DFT results

Within r²SCAN, a complex of added F and an N dangling bond (back bonds to two Ga and one Al) in the vicinity of the Al$_{2}$O$_{3}$–Al$_{0.25}$Ga$_{0.75}$N(0001) interface (N-face Al$_{0.25}$Ga$_{0.75}$N(000$\bar{1}$)/Al$_{2}$O$_{3}$, interface no. 2, 1.3 Å on the Al$_{0.25}$Ga$_{0.75}$N side) (remark: one site in one model; the site was built around H, so may be tight; a lower structure may be missing; not checked against measurements) is found to have a binding energy (positive if bound) relative to interstitial F 5.1 Å into the Al0.25Ga0.75N (Fermi level at the VBM of Al0.25Ga0.75N) of 2.83 eV.